Simulation summary

One impact of a neutral 5 eV O atom on rearranged form of amorphous Si3N4 with F and NH (incident along the normal, on a line that passes 1.77 Å from H 0.7 Å above the top and 1.30 Å from N at the top, slab at 0 K, depths below the host's highest atom, negative above it) was studied in r2SCAN molecular dynamics (remark: the total energy wasn't well conserved; one trajectory, not a mean; a learned potential made the glass), where its kinetic energy of the projectile (at 1.2 fs) equals 5.06 eV, its kinetic energy of the projectile (at 9.2 fs) equals 5.15 eV, its kinetic energy of the projectile (at 17.2 fs) equals 5.03 eV, its kinetic energy of the projectile (at 25.3 fs) equals 4.72 eV, its kinetic energy of the projectile (at 33.5 fs) equals 4.83 eV and its kinetic energy of the projectile (at 41.9 fs) equals 1.40 eV. lanthanum solute at the Σ9 (221)[1-10] coincidence-site-lattice symmetric tilt boundary in bcc molybdenum (1 solute atom per 0.89 nm²) was studied in PBEsol (remark: only its sign in r2SCAN was checked against measurements), where its Rice-Wang change in the work of separation per solute atom (negative if embrittling) (solute at its most stable site on either fracture surface) equals -2.16 eV. An O atom (bonded to 1 In and 2 Ga; 3.70 Å from the defect) at an O vacancy holding two H (charge +2; as one H on metal and a hydroxyl; the missing O was bonded to 3 In and 1 Ga; nearest metals In at 2.0 Å, In at 2.2 Å, Ga at 2.4 Å, In at 2.8 Å and In at 3.8 Å) in amorphous indium-gallium oxide (1:1 In:Ga) was studied in LAK on r2SCAN geometries (remark: such values missed their lab check; a learned potential made the glass), where its quadrupole coupling C_Q of ¹⁷O equals 3.76 MHz. SiH3SiH2 adsorbed on Ni/Si-terminated NiSi(111) precovered with 1.9 Me-amd per nm² (1.54 nm² cell, Me-amd: N,N'-dimethylacetamidinate) was studied in rev-vdW-DF2 (remark: this method missed its lab check on clean surfaces; the layer rearranges into a higher form than its reference, and a lower one may exist; the search may have missed a lower arrangement of the layer; the clean surface's cell may differ in width), where its change in adsorption energy from the clean surface (positive if weaker) equals 0.06 eV. An O atom (of a hydroxyl; neighbours In at 2.15 Å (which has 5 O), In at 2.18 Å (7 O), In at 2.32 Å (5 O); H at 1.006 Å; 1.01 Å from the defect) at interstitial H (charge -1; as a hydroxyl; nearest metals Ga at 2.4 Å, In at 2.5 Å, In at 2.7 Å, In at 2.7 Å and In at 2.8 Å) in amorphous indium-gallium oxide (2:1 In:Ga) was studied in r2SCAN ΔSCF (remark: a learned potential made the glass; metals trap two of the electrons, and in HSE06 such forms are almost never as stable as charge +1; without the cell's charged background, about 0.2 eV higher per unit of positive charge), where its core-level O 1s binding-energy shift (relative to its element's mean in the defect-free film) equals 0.65 eV. A Zn atom (bonded to 4 O and 1 H; to 4 O without the defect; 1.74 Å from the defect) at interstitial H (charge -1; as H on metal; nearest metals Ga at 1.7 Å, Zn at 1.7 Å, Ga at 3.0 Å, Ga at 3.1 Å and Ga at 3.2 Å) in amorphous gallium-zinc oxide (5:1 Ga:Zn) was studied in r2SCAN (remark: such values missed their lab check; a learned potential made the glass; usually not the lowest form at this charge; includes a lasting rearrangement of the glass), where its quadrupole coupling C_Q of ⁶⁷Zn equals -16.8 MHz and its field-gradient asymmetry η equals 0.52. The removal of one surface atom as InI(g) on clean InP(110) surface after uptake of 2.7 I atoms/nm² (cell area 1.47 nm²) was studied in HSE06//r2SCAN+rVV10 (remark: not checked against measurements; a rebuilt layer, which a real surface needn't reach; an upper bound), where its removal energy (at the easiest site found, with any ligands taken from the surface) equals 2.28 eV. the dissociation of adsorbed HI into adsorbed H and I on Ru(0001) with 11.8 preadsorbed F atoms per nm² (A = 1.02 nm²) was studied in rev-vdW-DF2 (remark: this method missed its lab check on clean surfaces' barriers; the clean surface's value is doubtful), where its energy of the transition state less that on the clean surface, both relative to the gas equals 0.80 eV. The Te_{Si}–Bi_{Si} complex in silicon (charge 0, spin 1/2, about C3v symmetry, nucleus: Te with 3 Si at 2.57 to 2.58 Å and 1 Bi at 3.21 Å, part of the defect, 2.57 Å from the atom with the most spin) was studied in HSE06 (remark: probably depends on the cell's size), where its net spin on the atom (in its Voronoi cell) equals 0.029 electrons, its net s spin on the atom (in its PAW sphere) equals 0.026 electrons and its net d spin on the atom (in its PAW sphere) equals 0.004 electrons. Si–O bond cleavage in Si(OSiH3)F2-OSiH3 (a cluster model of SiO2) by H3PO4 in aqueous solution (explicit solvation by 4 further H2O, 1 mol dm⁻³ etchant, by an associative mechanism) was studied in PBE0-D3(BJ)/SMD//B3LYP-D4 (remark: this method missed its lab check; in ωB97M-V/SMD it lies below a neighboring minimum, so is no barrier from that side), where its Gibbs energy of the second transition state relative to the separated reactants (H transfer, 25 °C) equals 41.9 kJ/mol. A Zn atom (bonded to 4 O; to 5 O without the defect; 2.34 Å from the defect) at an O vacancy holding one H (charge +1; as H on metal; the missing O was bonded to 3 In and 1 Zn; nearest metals In at 2.0 Å, Zn at 2.3 Å, In at 2.4 Å, In at 2.5 Å and Zn at 2.8 Å) in In-Ga-Zn oxide (amorphous, 2:1:3 metal atomic ratio) was studied in HSE06 on r2SCAN geometries (remark: such values missed their lab check; a learned potential made the glass), where its quadrupole coupling C_Q of ⁶⁷Zn equals -21.2 MHz. Within ωB97M-V//ωB97X-D3(BJ), the bimolecular gas-phase abstraction [Cu(dmap)2] + H → [Cu(CH3N(CH3)CH2C(CH3)O)(dmap)] + H2 (dmap: 1-dimethylamino-2-propoxide) (remark: spin-contaminated) is found to have a Eckart tunneling factor at the highest transition state (100 °C) of 1.1, a Eckart tunneling factor at the highest transition state (200 °C) of 1.1, a Eckart tunneling factor at the highest transition state (300 °C) of 1 and a Eckart tunneling factor at the highest transition state (400 °C) of 1. Within r2SCAN, sulfur at the coincidence-lattice interface between the (111) face of Cu and the (110) face of W (most stable site, one solute atom per 1.11 nm², matched at 10:8 surface cells, rotated by 5.3°, W strained by -0.3% and -2.3%) (remark: an idealized interface, with no sites tried inside the W) is found to have a shortest S-Cu distance from the solute of 2.35 Å, a shortest S-W distance from the solute of 2.46 Å, a Bader charge of the S solute of -0.86 e and a Voronoi volume of the S solute of 12.5 Å³. Within r2SCAN+rVV10 on r2SCAN geometries, W interstitial in hydrogenated amorphous silicon carbonitride (a-SiCN:H, 21 at.% H) (averaged over the lowest-energy site in each cell) (remark: not checked against measurements; the glass is a bond-switching model; the guest binds to a flaw of the glass in some cells; inside a band) is found to have a transition level above valence band (+4/+3) of -0.82 eV. Si-Si bond cleavage in Si(SiH3)(OH)2-SiH3 (a cluster model of silicon) by OH⁻ in aqueous solution (1 extra explicit H2O, 1 M etchant, associative mechanism) was studied in LC-ωPBE-D3(BJ)/SMD//B3LYP-D4 (remark: this method missed its lab check; with so few waters the separated reactants lie too high, so the etchant seems too reactive), where its Gibbs energy of the product complex relative to the separated reactants (25 °C) equals -126.3 kJ/mol. 2H-MoTe2 (P63/mmc) substitutionally doped with vanadium to 2.6×10²⁰ cm⁻³ (2% of the molybdenum sites) (layered bulk, periodic dopants (q = 0), undoped r2SCAN+rVV10 cell, w/o SOC) was studied in r2SCAN on r2SCAN+rVV10 geometries (remark: the same calculation in HSE06 missed its lab check; the sampled k-points may miss some valleys), where its optical effective mass (undoped host with as many holes in jellium) equals 1.31 m_e and its unscreened plasma energy (undoped host with as many holes in jellium) equals 0.523 eV.